DFT results

Formula & Symmetry & Case & Functional & Remark & Result & measured \\
\hline
rhombohedral Al1 As1 B1 N1 & #160 & (0001) biaxial strain, ε = -0.75% & r2SCAN & - & energy relative to the unstrained cell 1.907 meV/atom; mean in-plane stress, positive in tension -3.257 GPa & - \\
Hf1 Si1 Te1 & - & sheet & r2SCAN & - & lowest optical phonon at the zone centre (negative if imaginary) 59.53 cm⁻¹ & - \\
rhombohedral Bi1 O2 Rb1 & #166 & - & PBEsol & doubtful: it includes the strain energy of another functional's geometry & formation energy -1.28 eV per atom & - \\
Ta2WCo9 & R3m & - & PET-OMat-S (machine-learned potential) & - & bulk modulus 232 GPa & - \\
tetragonal Ag1 B2 Co1 Er1 & #119 & - & PET-OMat-S (machine-learned potential) & - & volume 12.6 Å³ per atom & - \\
rhombohedral ordered Ge$_{0.5}$Si$_2$Sn$_{0.5}$C$_2$ & #160 & - & PBE & - & formation energy 0.29 eV per atom & - \\
rhombohedral As1 Cd1 I1 Zn1 & #160 & (0001) biaxial strain, ε = -1% & PET-OMAD-S (machine-learned potential) & without LO-TO splitting & highest zone-center phonon 260 cm⁻¹ & - \\
orthorhombic Nb1 S2 Se2 Tl3 & #42 & (001) biaxial strain, ε = -2.4% & PBEsol & - & energy relative to the unstrained cell 6.368 meV/atom; mean in-plane stress, positive in tension -1.471 GPa & - \\
cubic Al1 Sn1 & #221 & - & PBE & - & formation energy 0.19 eV per atom & - \\
trigonal Al3 B5 N8 & #156 & 0.5 GPa & PBE+D3(BJ) & - & lattice constant a 2.616 Å; lattice constant c 25.90 Å; density 2.672 g/cm³; mean distance to the nearest neighbour 1.634 Å; shortest distance from N to its first shell of neighbours 1.511 Å; longest distance from N to its first shell of neighbours 2.015 Å & - \\
InGa2BN4 & Cm & - & PBEsol & - & electron effective mass 0.19 electron masses & - \\
tetragonal O2 Pb1 Zn1 & #99 & - & mBJ & - & electron effective mass 0.72 electron masses & - \\
tetragonal ordered In$_{0.5}$Al$_{0.5}$N & #122 & - & HSE06@PBE & - & theoretical smallest direct gap 2.505 eV & In0.5Al0.5N (alloy, wurtzite, P63mc): optical gap = 2.56 eV (film, sputtered on sapphire, degenerate n-type 10^20-10^21 cm-3, Burstein-Moss shifted) \\
orthorhombic ordered Sn$_{0.25}$Si$_{0.75}$O$_2$ & #71 & - & PBEsol & - & electron effective mass 0.34 electron masses & - \\
hexagonal La1 Si2 Zn3 & #191 & - & LDA & - & density of states within about 0.2 eV of the Fermi level 0.454 states/eV per atom & - \\
CsSrCl3 & P1 & - & PBE & - & volume 37.3 Å³ per atom & - \\
fluorite-type PtAl$_2$ & #225 & - & PET-OMat-S (machine-learned potential) & - & shear modulus (Hill average) 20.02 GPa; Young's modulus (Hill average) 57.17 GPa; elastic constant C11 151.0 GPa; elastic constant C12 122.7 GPa; elastic constant C44 25.26 GPa; Poisson's ratio (Hill average) 0.428 & - \\
trigonal ordered Hf$_{0.5}$Zr$_{0.5}$S$_2$ & #164 & - & LDA & - & electron effective mass 0.55 electron masses & - \\
orthorhombic O6 Si2 Ti1 & #21 & 4 GPa & rev-vdW-DF2 & doubtful & electron effective mass 2.87 electron masses & - \\
4H-Ge & P63/mmc & -3% biaxial strain in the (0001) plane & PBE & without LO-TO splitting & highest zone-center phonon 299 cm⁻¹ & unstrained Ge (diamond, Fd-3m): highest zone-centre phonon = 300.6 cm⁻¹ (Raman) \\
W3NbS4Te4 & P3m1 & +2.4% biaxial strain in the (0001) plane & r²SCAN+D3(BJ) & - & lattice constant a 3.464 Å; lattice constant c 25.98 Å; density 7.893 g/cm³; mean distance to the nearest neighbour 2.553 Å; shortest distance from W to its first shell of neighbours 2.454 Å; longest distance from W to its first shell of neighbours 2.729 Å & - \\
MgCdZnTe3 & P3m1 & - & PBE & - & lowest optical phonon at the zone centre (negative if imaginary) 19.76 cm⁻¹ & - \\
cubic Co1 Fe1 Pd2 & #225 & - & PBEsol & - & volume 13.2 Å³ per atom & - \\
TaMnFe4 & P-6m2 & - & PBEsol & - & formation energy -0.08 eV per atom & - \\
monoclinic ordered Mg$_{0.5}$Cd$_{0.5}$WO$_4$ & #3 & uniaxially strained by +3.6% along [001] & r2SCAN & doubtful & electron effective mass 3.01 electron masses & - \\
B1 InN & - & - & r2SCAN & - & theoretical smallest direct gap 1.285 eV & InN (P63mc): band gap = 0.7 eV (approximate) \\
ScAl3N4 & Cm & - & r2SCAN & - & volume 11.4 Å³ per atom & - \\
trigonal Cd1 Se4 Y2 & #156 & 1.5 GPa & B3LYP & - & theoretical band gap 1.39 eV & - \\
orthorhombic Cr1 Se3 Th1 & #63 & - & r2SCAN & - & magnetic moment 0.76 μB per atom & - \\
tetragonal Nb1 O5 W1 & #107 & 8 GPa & r2SCAN & - & volume 17.3 Å³ per atom & - \\
cubic ReO$_3$ & #221 & (110) biaxial strain, ε = +0.5% & PBEsol & - & lowest optical phonon at the zone centre (negative if imaginary) 354.3 cm⁻¹ & - \\
hexagonal ordered In$_{0.5}$Ga$_{0.5}$S & #187 & - & AM05 & - & hole mass (harmonic mean over directions) 0.337 m_e & - \\